Simulation summary

With r2SCAN+U, we obtain for AlCrH2O4 (space group Pm) a rigidity modulus of 134 GPa and a modulus of elasticity in tension of 322 GPa. With Boltzmann equation in PET-MAD, on a structure that the potential relaxed and DFT didn't, we obtain for NbO4Rh (space group I41md) (temperature: 300) an average κL at room temperature (MLIP, BTE) of 9.07 W/(m·K), a MLIP-BTE lattice thermal conductivity κL in the best-conducting direction at room temperature of 9.99 W/(m·K), a lowest directional lattice thermal conductivity at room temperature from the Boltzmann transport equation with a machine-learning interatomic potential of 8.61 W/(m·K), a max-to-min anisotropy ratio of the phonon thermal conductivity at room temperature from BTE calculations with a machine-learned force field of 1.16, an average isotopically pure lattice thermal conductivity at room temperature (BTE, machine-learning potential) of 9.08 W/(m·K) and a mode-averaged relative phonon linewidth ⟨Γ/ω⟩ (MLFF + BTE, 300 K) of 1.95 %. Calculations on a (101) slab of Cs4PbSnZn2 (space group Pmmn) with r2SCAN yield a surface formation energy of 0.23 J/m². With vdW-DF-cx, we obtain for IrTe2 (space group Pnma) an E_f of -0.24 eV atom⁻¹. With HSE06, we obtain for TlAl3Te5 (space group P21) a theoretical Eg^dir of 1.79 eV. With r2SCAN+rVV10, we obtain for HfTi2B6 (space group R-3m) a bulk modulus K of 260 GPa. With r2SCAN, we obtain for Au5Ga8K (space group P-3m1) a spin polarization of the current (negative for minority spin) of 0.00 % and a plasma frequency anisotropy (ωp,max − ωp,min) of 5.27 eV. With AMSET without the carriers' screening of phonons (r2SCAN's bands fitted to HSE06's, with spin-orbit coupling), we obtain for AsCdP (space group I212121) (temperature: 600, bands: hse06, carriers: electrons, doping: 19) a 1/τ_POP (electrons, pure crystal, 600 K) of 76.1 per ps and a Seebeck coefficient calculated with AMSET at 600 K and an electron concentration of 10¹⁹ cm⁻³ of -277 μV/K. With r2SCAN, we obtain for the (11-23) surface of Zr3ON (space group R-3) a surface formation energy of 1.76 J/m². With r2SCANh, we obtain for Ge3Hf4O16Rb4 (space group P-4) an average volume per atom of 21.3 Å³/atom. Calculations on Bi4Ge2Pb5Te13 (space group P1) with r2SCAN+rVV10 yield a crystallographic density Dx of 7.43 g/cm^3 and a cohesive energy per atom of 3.05 eV atom⁻¹. Calculations on B3 MgSe with r2SCAN+rVV10 yield an E_f of -1.45 eV atom⁻¹. Measurements on MgSe (rocksalt, Fm-3m) find a formation enthalpy of -1.411 eV/atom (298 K). With r2SCAN, we obtain for half-Heusler BiNiY (temperature: 300) a highest principal lattice thermal conductivity (LTC) at room temperature from an r2SCAN phonon BTE calculation of 7.39 W/(m·K), a mean κ_lat at room temperature with no phonon–isotope scattering (r2SCAN phonon BTE) of 7.46 W/(m·K), a four-phonon scattering rate of heat-carrying phonons normalized to their total rate at room temperature (Boltzmann equation, r2SCAN functional) of 5.7 %, a phonon mean free path at which the normalized cumulative κL reaches 0.5 (BTE with r2SCAN, T = 300 K) of 33.1 nm, an a-axis lattice thermal conductivity at room temperature (r2SCAN, phonon BTE) of 7.39 W/(m·K) and a κ_lat,b (300 K, BTE, r2SCAN) of 7.39 W/(m·K). Calculations on InO6Sc3 (space group Ia-3) with r2SCAN yield a magnetic moment per atom of 0.00 μB/atom. Calculations on BaGaZn3 (space group I4mm) with r2SCAN yield a crystallographic density Dx of 6.11 g/cm^3, a decomposition energy ΔEd (compound minus competing phases) of 54 meV/atom, a cohesive energy per atom of 2.15 eV atom⁻¹ and a N(EF) of 0.50 per eV per atom. With r2SCAN+rVV10, we obtain for GeP2Se2Zn3 (space group P-4m2) an E_f of -0.53 eV atom⁻¹.